Within PET-MAD-S 1.6 (machine-learned potential), YScCS (P6₃mc) is found to have an enthalpy of formation of -1.54 eV per atom.
Within rSCAN, SrTiPt2Al (I-4m2) (remark: doubtful: it includes the strain energy of another functional's geometry) is found to have an enthalpy of formation of -0.93 eV per atom.
Within HSE06 hybrid DFT, W₃Rh (Pm3̄m) (remark: doubtful: it includes the strain energy of another functional's geometry) is found to have an enthalpy of formation of 0.20 eV per atom.
Within SOGGA, C11b TaNi₂ is found to have an enthalpy of formation of -0.34 eV per atom.
Al₆P₅As (Pmm2) was studied in PET-OMAD-S (machine-learned potential), where its enthalpy of formation equals -0.54 eV per atom.
Within WC, PtNiCu₂Al₄ (Pmmm) (remark: doubtful: it includes the strain energy of another functional's geometry) is found to have an enthalpy of formation of -0.52 eV per atom.
Ca2PtAu (Amm2) was studied in PET-OMAD-S (machine-learned potential), where its enthalpy of formation equals -0.79 eV per atom.
Ta₂V₃Nb (R3̄m) was studied in DFT (PBEsol), where its enthalpy of formation equals -0.03 eV per atom.
Nb2AlC MAX phase (P63/mmc) was studied in AM05, where its enthalpy of formation equals -0.59 eV per atom.
Ba₄CaBi₂O₂ (P4/mmm) was studied in MACE-MPA-0 (machine-learned potential), where its enthalpy of formation equals -1.73 eV per atom.
LiZrSe₂ (P3̄m1) was studied in HSE06 hybrid DFT, where its enthalpy of formation equals -1.52 eV per atom.
TiHf₂S₂Se₄ (C2) was studied in DFT-LDA (remark: doubtful: it includes the strain energy of another functional's geometry), where its enthalpy of formation equals -1.35 eV per atom.
ScPt₆Al (P4/mmm) was studied in WC (remark: doubtful: it includes the strain energy of another functional's geometry), where its enthalpy of formation equals -0.92 eV per atom.
NiAg₇ (Fm3̄m) was studied in DFT-LDA, where its enthalpy of formation equals 0.09 eV per atom.
Within r2SCAN meta-GGA, CuAgCd₂Ga₂Se₆ (P1) is found to have an enthalpy of formation of -0.60 eV per atom.
Be₃CdSe₂Te₂ (Fmm2) was studied in HSE06 hybrid DFT (remark: doubtful: it includes the strain energy of another functional's geometry), where its enthalpy of formation equals -0.62 eV per atom.
MgCd₂Ge₃As₆ (C2) was studied in PET-OMat-S (machine-learned potential), where its enthalpy of formation equals -0.09 eV per atom.
WVC₂ (P6̄) was studied in DFT (PBEsol), where its enthalpy of formation equals 0.03 eV per atom.
Within r2SCAN meta-GGA, Al4PAs2Sb (Pmm2) is found to have an enthalpy of formation of -0.54 eV per atom.
TiIrGe (P6₃/mmc) was studied in DFT-LDA (remark: doubtful: it includes the strain energy of another functional's geometry), where its enthalpy of formation equals -0.71 eV per atom.
Within r2SCAN meta-GGA, AuInSn₂ (P4mm) is found to have an enthalpy of formation of 0.06 eV per atom.
PbHg₂ZnTe₂S₂ (Pmm2) was studied in rVV10, where its enthalpy of formation equals -0.22 eV per atom.
Within MACE-MPA-0 (machine-learned potential), CuPb₂As₃ (Cc) is found to have an enthalpy of formation of 0.10 eV per atom.
KYTe2 (P-3m1) was studied in DFT (PBEsol), where its enthalpy of formation equals -1.37 eV per atom.